Calculated properties

decomposition of adsorbed CH3N(C)CHCN(C)CH3 to adsorbed CH3N(C)CHC and adsorbed CH3NC on the Co(0001) surface by harmonic transition-state theory on r2SCAN+rVV10//rev-vdW-DF2 (remark: the same calculation in rev-vdW-DF2 missed its lab check on barriers) => log10 of the forward rate constant in s⁻¹ (200 °C) 6.2, log10 of the forward rate constant in s⁻¹ (300 °C) 7.4, log10 of the forward rate constant in s⁻¹ (400 °C) 8.2, log10 of the backward rate constant in s⁻¹ (300 °C, per site at unit coverages) 3.3
4H-SiC (P63mc), Fe on Si's site, 4H polytype, charge 0, spin 2, on the hexagonal site of Si, about Cs symmetry, nucleus: C with 3 Si at 1.86 Å and 1 Fe at 1.98 Å, 1.98 Å from the atom with the most spin by r2SCAN on HSE06 geometries (remark: in a test radical the isotropic part was over 25% off the all-electron value) => isotropic ¹³C hyperfine coupling a 10.1 MHz, axial ¹³C hyperfine coupling b (A∥ = a + 2b) 4.00 MHz
gas-phase DEA pathway from COCl2 to Cl plus a ClCO⁻ ion consisting of weakly bound subunits by r2SCAN-D4//ωB97X-D3(BJ) (remark: not checked against measurements) => thermochemical threshold energy at 0 K 0.27 eV
the Σ5 (210)[001] symmetric tilt grain boundary in diamond-cubic C by DFT (PBEsol) (remark: from thin grains and few k-points, so it can be tenths of an eV off) => highest occupied level relative to the bulk valence band maximum -0.15 eV, lowest empty level relative to the bulk conduction band minimum -0.55 eV
one Cs atom on free-standing monolayer 1H-MoS2 with one S vacancy in the upper face, at the transition state for passing through by r2SCAN+rVV10 => height above the sheet's mid-plane -0.81 Å, Bader charge of Cs 0.59 e, Hirshfeld moment of Cs 0.03 μB, net spin moment 1 μB, shortest Cs-Mo distance 2.63 Å, shortest Cs-S distance 2.65 Å
isolated slab with 5 metal-atom layers built from bulk ferroelectric Pca21 Hf0.5Zr0.5O2 in the (111) orientation, polar axis along [001], Hf and Zr ordered in alternate layers, 1×2 supercell, F⁻ adsorbates (positive face) paired with substitutional F_O (negative face), 3 of each per 91 Å² by r2SCAN+rVV10 (remark: not checked against measurements) => polar displacement in the film's middle as a share of the bulk's (along the bulk's direction) 126 %, polar displacement of the cations relative to the anions in the film's middle (in-plane magnitude) 0.279 Å, polar displacement of the cations relative to the anions in the film's middle (toward the positive face) 0.237 Å
gaseous Hf(NMe2)(OH), name: (dimethylamido)(hydroxo)hafnium by binary-encounter-Bethe (BEB) theory on Hartree-Fock orbitals with an ωB97M-V threshold (remark: not checked against measurements; Hartree-Fock's electronic state may differ from DFT's) => electron-impact ionization rate coefficient (Maxwellian electrons, kT = 2 eV) 2.1e-15 m³/s, electron-impact ionization rate coefficient (Maxwellian electrons, kT = 3 eV) 9e-15 m³/s, electron-impact ionization rate coefficient (Maxwellian electrons, kT = 5 eV) 3.5e-14 m³/s, electron-impact ionization rate coefficient (Maxwellian electrons, kT = 10 eV) 1.3e-13 m³/s
CuAl2 (I4/mcm), Sn diffusing by the vacancy mechanism, replacing aluminum, with an aluminum-site vacancy as its partner by optB86b-vdW on r2SCAN geometries (remark: not checked against measurements; an upper bound; activation energies built on it missed their lab check) => migration barrier (within the (110) plane) 0.74 eV, upper bound on the migration barrier (in all three dimensions) 0.97 eV, top of the highest hop in which the guest moves (above the lowest guest-vacancy pair) 0.62 eV
InGaZnO4 in the amorphous phase, Zn atom (neighbours O at 1.95, 1.97 and 2.00 Å; H at 1.63 Å; nearest metal Ga at 2.83 Å; 1.63 Å from the defect) at an O vacancy holding two H (charge 0; as two H on metals; the missing O was bonded to 1 In, 1 Ga and 1 Zn; nearest metals Ga at 1.8 Å, Zn at 2.2 Å, In at 2.3 Å, Zn at 2.8 Å and Ga at 3.6 Å) by HSE06 ΔSCF on r2SCAN geometries (remark: not checked against measurements; a learned potential made the glass; includes a lasting rearrangement of the glass) => core-level Zn 2p binding-energy shift (relative to its element's mean in the defect-free film) 0.19 eV
MgO, B at the O position, 1×10²⁰ cm⁻³ defects in the +3 charge state, B displaced on relaxation into an interstitial–vacancy-like pair, without phonon–carrier scattering by HSE06 (partly with r2SCAN force constants) + T-matrix and Boltzmann transport (remark: the same calculation in r2SCAN missed its lab check on dopants that give free carriers; the defect's scattering is probably a little low) => mean phonon-defect scattering rate from the force-constant change alone (2 THz) 9.4 ns⁻¹, mean phonon-defect scattering rate from the force-constant change alone (3 THz) 47 ns⁻¹, mean phonon-defect scattering rate from the force-constant change alone (4 THz) 160 ns⁻¹, mean phonon-defect scattering rate from the force-constant change alone (6 THz) 240 ns⁻¹, mean phonon-defect scattering rate from the force-constant change alone (8 THz) 230 ns⁻¹, mean phonon-defect scattering rate from the force-constant change alone (12 THz) 270 ns⁻¹
reaction Al(CH3CH(CH2)CH3)3* → Al(CH3CH(CH2)CH3)2* + CH3CH(CH2)CH3* on Al-terminated Al3Ta(110) by rev-vdW-DF2 => Al-C distance in the transition state (breaking bond) 2.57 Å, magnitude of the transition state's imaginary frequency (rigid slab) 65 cm-1, net Bader charge on the adsorbate in the transition state -0.66 e, zero-point correction to the forward barrier 0.00 eV
4-atom tin cluster on the (100) surface of copper, adsorption only, no surface reaction by RPBE (remark: the same calculation in r2SCAN+rVV10 missed its lab check) => energy of the heaped or upright form less the flat-lying form 0.81 eV
GaN with 25% cation-site Y doping in the layered-hexagonal (h-BN-type) phase, layers held planar, stress-free, Ga36Y12N48 SQS supercell, one configuration by HSE06 on r2SCAN+rVV10 geometries (remark: not checked against measurements) => highest filled level relative to the wurtzite phase's (aligned at the anions) 0.71 eV, lowest empty level relative to the wurtzite phase's (aligned at the anions) -0.14 eV
m-HfO2(-111) surface with mixed hydroxylation, 2.3 bridging and 2.3 terminal OH per nm², reaction O-H* + MoF6 → O-MoF5* + HF (first ligand exchange), slab model with a 1.31 nm² lateral cell by r2SCAN+rVV10 (remark: other bonds change too) => Bader charge of the reacting H atom at the transition state 0.68 e, Bader charge of the reacting Mo atom at the transition state 3.06 e, Bader charge of the reacting F atom at the transition state -0.76 e
amorphous SiO2 with 4.1×10¹⁴ OH/cm², reaction [C5H9O2]* + HfCl4 → Cl* + [C5H9O2]HfCl3 at a full inhibitor layer of pivalic acid (bound by tBuCOOH + OH* → C5H9O2* + H2O; 2.8 per nm²), less one molecule per cell,, 1.45 nm² slab cell, gas phase at 10 Pa by transition-state theory on r2SCAN+rVV10 (remark: not checked against measurements; one patch of a glass that a learned potential made; the slab has a lower form; with estimated vibrations) => log10 of the net rate per site in s⁻¹, ignoring competing reactions (150 °C) -5.3, log10 of the net rate per site in s⁻¹, ignoring competing reactions (250 °C) -3.6, log10 of the net rate per site in s⁻¹, ignoring competing reactions (350 °C) -3.1
amorphous oxide of In and Ga in the atomic ratio 1:2, O vacancy (charge +1; the missing O was bonded to 3 Ga; nearest metals Ga at 1.9 Å, Ga at 2.0 Å, Ga at 2.5 Å, In at 3.2 Å and Ga at 3.3 Å) by hybrid DFT (HSE06) (remark: not checked against measurements; a learned potential made the glass; it may ionize in a larger cell) => energy relative to the mean of the two neighbouring charge states (positive if this form is never stable) 0.22 eV
gas-phase dissociative ionization e⁻ + BH2(OtBu) → BH2⁺ + OtBu + 2 e⁻ by CCSD(T)//ωB97X-D3(BJ) (remark: not checked against measurements) => thermochemical threshold energy at 0 K 14.27 eV
h-BN (P63/mmc), Co at the B position by hybrid DFT (HSE06) (remark: less sure for a partly filled d or f shell; a charge may not be stable; the host's gap may be too narrow; this method missed its lab check) => transition level above valence band (-1/-2) 5.50 eV, transition level below conduction band (-1/-2) 0.02 eV
interstitial O in amorphous In-Ga-Zn oxide (In:Ga:Zn = 4:2:3), at a site where it rests at charge 0 as a peroxide ion, with O bonded to Ga at 1.92 Å, Zn at 2.08 Å, and O bonded to Zn at 1.94 Å, Zn at 1.99 Å by hybrid DFT (HSE06) (remark: a learned potential made the glass; not checked against measurements, and a related check on crystals missed; the RPA puts such levels lower in energy; one site in one model) => transition level below conduction band (0/-2) 0.80 eV
clean (0001) surface of ruthenium, reaction [CHO2]* + Ru(EtCp)2 → EtCp* + [CHO2]Ru(EtCp)* (Ru(EtCp)2 = bis(ethylcyclopentadienyl)ruthenium) at a full inhibitor layer of HCOOH (bound by HCOOH → CHO2* + ½ H2; 7.6 per nm²), 1.57 nm² of surface per supercell by r2SCAN+rVV10 (remark: not checked against measurements; from a constrained structure, not a true saddle; its electronic state is in doubt) => transition-state energy (relative to the separated reactants) 4.10 eV, activation barrier (from the adsorbed state) 5.02 eV
gas-phase dipolar dissociation e⁻ + Ir(CO)4 → Ir(CO)3⁻ + CO⁺ + e⁻ by ωB97M-V//ωB97X-D3(BJ) (remark: not checked against measurements) => thermochemical threshold energy at 0 K 13.10 eV
gas-phase fragmentation pathway [ClO]⁺ → [Cl]⁺ + O by ωB97M-V//ωB97X-D3(BJ) (remark: not checked against measurements) => dissociation energy at 0 K 4.95 eV
Cd-doped tetragonal (P42/nmc) HfO2 with Cd on 6.25% of cation sites and compensating vacancies on 3.12% of O sites, stress-free, Hf30Cd2O62 SQS supercell, one configuration by DFT (r2SCAN) (remark: the same calculation in r2SCAN+rVV10 missed its lab check; the tetragonal cell is distorted, and is tetragonal only on average) => mean static permittivity (at fixed strain) 27.9, lowest principal static permittivity (at fixed strain) 24.2, middle principal static permittivity (at fixed strain) 28.2, highest principal static permittivity (at fixed strain) 31.5
reaction Ti(NH3)CpCl2* → Ti(NH2)CpCl2* + H* on N/Ti-terminated TiN(100) by rev-vdW-DF2 (remark: this method missed its lab check) => activation barrier from the adsorbed reactant 0.83 eV